Computed values

| formula | case | functional | remark | result |
|---|---|---|---|---|
| amorphous HfO2 with 6.7 OH/nm² | reaction O-H* + HfCl4 → O-HfCl3* + HCl at a full inhibitor layer of butanethiol (bound by BuSH + OH* → C4H9S* + H2O; 3.3 per nm²), less one molecule per cell,, supercell area of 1.19 nm² | ωB97M-V//r2SCAN+rVV10 | not checked against measurements; one patch of a glass that a learned potential made | reaction energy before product desorption, relative to the separated reactants -1.32 eV |
| F/TiN(111) (1 ML, adsorbed at the next-layer N sites) | reaction Ru(tmm)(CO)3 → Ru(tmm)(CO)2* + CO (Ru(tmm)(CO)3 = tricarbonyl(trimethylenemethane)ruthenium), supercell area of 0.93 nm² | rev-vdW-DF2//r2SCAN+rVV10 | not checked against measurements | overall reaction energy, separated reactants to separated products 1.48 eV |
| the reaction cyclo[CH(SiI3)CHCHCHCH]* → (Cp)* + SiI3* on Si-terminated Mo3Si(110) | - | optB88-vdW//rev-vdW-DF2 | not checked against measurements | reaction energy with each species adsorbed separately -0.60 eV |
| the reaction CCHCHCHCC* → CHCHCHC* + C2* on Al-terminated RuAl(100) | - | RPBE//rev-vdW-DF2 | not checked against measurements | reaction energy with each species adsorbed separately 0.39 eV |
| α-AlF3(01-12) at the pentacoordinated surface site | ligand transfer F* + AlCl3 → Cl* + AlFCl2, which hands Cl to a top Al atom (originally bonded to 5 F), cell area 1.92 nm² | r2SCAN+rVV10 | not checked against measurements; the ligand ends on another atom | overall reaction energy, separated reactants to separated products 0.12 eV |
| hydroxylated m-ZrO2(-111) with 4.5 × 10¹⁴ bridging OH/cm² | reaction O-H* + Ru(tmm)(CO)3 → O-Ru(CO)3(tmm·H)* (Ru(tmm)(CO)3 = tricarbonyl(trimethylenemethane)ruthenium), supercell area of 1.33 nm² | HSE06-D3(BJ)//r2SCAN+rVV10 | not checked against measurements | reaction energy before product desorption, relative to the separated reactants -0.58 eV |
| a-Y2Si2O7 | reaction Si-O + H2O → Si-OH + H-O of one molecule with one Si-O bond, at a representative 1.66 Å Si–O bond, with the attacked Si coordinated by 4 O, and the leaving O by 1 Si and 2 Y at 99° and 126° to that bond | PBE0-D3(BJ) on r2SCAN+rVV10 geometries | the same calculation in r2SCAN+rVV10 missed its lab check on reaction energies; a learned potential made the glass; other bonds change too; the search is unsure in glasses with a metal | product-state energy with the free molecule plus empty glass as the zero of energy (negative = more stable) 0.79 eV |
| *TaI5 + *AlH3 → *AlH3I + *TaI4 on Al-terminated Al3Ta(110) | - | r2SCAN+rVV10//rev-vdW-DF2 | this method puts whole depositions too far uphill | reaction energy with each species adsorbed separately -1.13 eV |
| surface reaction RuOF3_ads → RuOF2_ads + F_ads on single-crystal Ru(0001) | - | r2SCAN+rVV10//rev-vdW-DF2 | this method puts whole depositions too far uphill | reaction energy with each species adsorbed separately -0.17 eV |
| Al(C2H5)2* fragmentation step giving Al(C2H5)* + C2H5* on a θ-CuAl2(001) slab terminated by Al | - | optB88-vdW//rev-vdW-DF2 | this method puts whole depositions too far uphill | reaction energy with each species adsorbed separately -0.22 eV |
| Co(CH2CHCH)(CO)3* dissociation into Co(CO)3* and CH2CHCH* on the Co/Si-terminated CoSi(100) surface | - | r2SCAN+rVV10//rev-vdW-DF2 | this method puts whole depositions too far uphill; the slab's lower magnetic state isn't used | reaction energy with each species adsorbed separately -0.92 eV |
| α-cristobalite SiO2(101) with 4.9 single silanols per nm² | reaction O-Hf(NEtMe)3* + AcOH → O-Hf(NEtMe)2(OAc)* + HNEtMe (co-reactant's ligand exchange; following O-H* + Hf(NEtMe)4 → O-Hf(NEtMe)3* + HNEtMe; the grafted Hf is bonded to one O and one OH of the surface), 1.63 nm² cell | RPBE//r2SCAN+rVV10 | not checked against measurements; other bonds change too | reaction energy ΔE, separated reactants → separated products -1.76 eV; pre-desorption reaction energy, from separated reactants to adsorbed products -0.63 eV |
| bare C54-TiSi2(001) | reaction Ru(dmpd)2 → Ru(dmpd)* + dmpd* (with further changes of bonds; Ru(dmpd)2 = bis(2,4-dimethylpentadienyl)ruthenium), 1.57 nm² cell | optB88-vdW//r2SCAN+rVV10 | not checked against measurements; other bonds change too; the slab has a lower form | reaction energy before product desorption, relative to the separated reactants, with the surface annealed -3.49 eV |
| the reaction Ru(CH3NC(CH3)NCH2)* → Ru* + CH3NC(CH3)NCH2* on Ru/Si-terminated CsCl-type RuSi(110) | - | optB88-vdW//rev-vdW-DF2 | this method puts whole depositions too far uphill | reaction energy with each species adsorbed separately 0.51 eV |
| reaction Mo((CH3)3CN)2(CH3NCH2)(N(CH3)2)* → Mo((CH3)3CN)2(N(CH3)2)* + CH3NCH2* on Si-terminated tetragonal MoSi2(112) | - | optB88-vdW//rev-vdW-DF2 | this method puts whole depositions too far uphill | reaction energy with each species adsorbed separately -1.16 eV |
| AlBrI3* dissociation to AlBrI2* + I* on the Al3Sc(111) surface exposing both Al and Sc | - | RPBE//rev-vdW-DF2 | this method puts whole depositions too far uphill | reaction energy with each species adsorbed separately -0.71 eV |